{"compound": "bare α-Al2O3 (0001) substrate", "system": "Cl atom (bonded to Si, and to Al of the surface; one of 2 alike) of intact adsorbed SiH2Cl2, θ = 0.73 nm⁻²", "method": "r²SCAN+rVV10", "remark": "at best metastable, as a reacted form is lower", "bond length Cl-Si [Å]": 2.09, "bond length Cl-Al (to the surface) [Å]": 2.57, "height above the adsorbate-free surface's top heavy atom [Å]": 2.6}